La3Ga8 (space group Immm), interstitial H | r2SCAN meta-GGA | E$_{b}$ of one added H atom: 0.33 eV | partial atomic volume of a single added H atom: -0.2 Å^3 | change in the cell's net magnetic moment due to a single hydrogen interstitial: 0.00 μB
GaGe$_{2}$Sb (space group I$\bar{4}$2d, no. 122), interstitial hydrogen atom (H$_\text{i}$) | r2SCAN+rVV10 | E$_{b}$ of one added H atom: -1.21 eV | partial atomic volume of a single added H atom: 2.5 Å^3 | change in the cell's net magnetic moment due to a single hydrogen interstitial: 0.00 μB
ErNiAl$_{2}$ intermetallic (space group Cmcm, no. 63), interstitial hydrogen atom (H$_\text{i}$) | r2SCAN meta-GGA (remark: 4f moments left out) | E$_{b}$ of one added H atom: 0.29 eV | partial atomic volume of a single added H atom: 0.7 Å^3 | change in the cell's net magnetic moment due to a single hydrogen interstitial: 0.00 μB
TaNbC (tantalum niobium carbide) (space group P3m1, no. 156), interstitial hydrogen atom (H$_\text{i}$) | r2SCAN meta-GGA | E$_{b}$ of one added H atom: 0.47 eV | partial atomic volume of a single added H atom: 2.0 Å^3 | change in the cell's net magnetic moment due to a single hydrogen interstitial: 0.00 μB
BaZnIn intermetallic (space group C2/m, no. 12), interstitial hydrogen atom (H$_\text{i}$) | r2SCAN meta-GGA | E$_{b}$ of one added H atom: 0.48 eV | partial atomic volume of a single added H atom: 8.9 Å^3 | change in the cell's net magnetic moment due to a single hydrogen interstitial: 0.00 μB
LaMg$_{9}$Pd$_{3}$ intermetallic (space group C2/m, no. 12), interstitial hydrogen atom (H$_\text{i}$) | r2SCAN meta-GGA (remark: in a cell of 13 atoms) | E$_{b}$ of one added H atom: 0.37 eV | partial atomic volume of a single added H atom: -0.8 Å^3
MgSi$_{23}$ (magnesium silicide) (space group Pm$\bar{3}$n, no. 223), interstitial hydrogen atom (H$_\text{i}$) | r2SCAN meta-GGA | E$_{b}$ of one added H atom: -0.53 eV | partial atomic volume of a single added H atom: 2.8 Å^3 | change in the cell's net magnetic moment due to a single hydrogen interstitial: 0.00 μB
ScRh$_{18}$Zn$_{10}$B$_{8}$ (scandium rhodium zinc boride) (space group P4/mbm, no. 127), interstitial hydrogen atom (H$_\text{i}$) | r2SCAN meta-GGA | E$_{b}$ of one added H atom: 0.05 eV | partial atomic volume of a single added H atom: 3.6 Å^3 | change in the cell's net magnetic moment due to a single hydrogen interstitial: 0.00 μB
Co$_{7}$Ga$_{3}$ intermetallic (space group C2/m, no. 12), interstitial hydrogen atom (H$_\text{i}$) | r2SCAN meta-GGA | E$_{b}$ of one added H atom: -0.51 eV | partial atomic volume of a single added H atom: 2.1 Å^3 | change in the cell's net magnetic moment due to a single hydrogen interstitial: -0.72 μB | total moment difference M$_{tot}$(host) − M$_{tot}$(host + one H atom): 0.72 μB
face-centered cubic Co, interstitial hydrogen atom (H$_\text{i}$) | r2SCAN meta-GGA | E$_{b}$ of one added H atom: -0.40 eV | partial atomic volume of a single added H atom: 2.4 Å^3 | change in the cell's net magnetic moment due to a single hydrogen interstitial: -0.31 μB | total moment difference M$_{tot}$(host) − M$_{tot}$(host + one H atom): 0.31 μB
ZrPdGa$_{2}$ intermetallic (space group Pnma, no. 62), interstitial hydrogen atom (H$_\text{i}$) | r2SCAN meta-GGA | E$_{b}$ of one added H atom: -0.50 eV | partial atomic volume of a single added H atom: 4.6 Å^3 | change in the cell's net magnetic moment due to a single hydrogen interstitial: 0.00 μB
GeAsTe2 (space group P4/mmm), interstitial H | r2SCAN+rVV10 (remark: sensitive to the k-mesh) | E$_{b}$ of one added H atom: -0.65 eV
Ti$_{5}$Si$_{3}$ (titanium silicide) (space group P6$_{3}$/mcm, no. 193), interstitial hydrogen atom (H$_\text{i}$) | DFT (PBEsol) | E$_{b}$ of one added H atom: 0.74 eV | partial atomic volume of a single added H atom: -0.3 Å^3 | change in the cell's net magnetic moment due to a single hydrogen interstitial: 0.00 μB
Hf$_{3}$Cu$_{4}$Si$_{2}$ (hafnium copper silicide) (space group P$\bar{6}$2m, no. 189), interstitial hydrogen atom (H$_\text{i}$) | r2SCAN meta-GGA | E$_{b}$ of one added H atom: -0.02 eV | partial atomic volume of a single added H atom: 1.8 Å^3 | change in the cell's net magnetic moment due to a single hydrogen interstitial: 0.00 μB
Hf$_{4}$SiN$_{3}$ (space group P6$_{3}$/mmc, no. 194), interstitial hydrogen atom (H$_\text{i}$) | r2SCAN meta-GGA | E$_{b}$ of one added H atom: -0.10 eV | partial atomic volume of a single added H atom: 1.9 Å^3 | change in the cell's net magnetic moment due to a single hydrogen interstitial: 0.00 μB
Na3Te4U (space group P2/c, no. 13), H_i | r2SCAN meta-GGA | E$_{b}$ of one added H atom: -0.35 eV | partial atomic volume of a single added H atom: 10.1 Å^3 | change in the cell's net magnetic moment due to a single hydrogen interstitial: 1 μB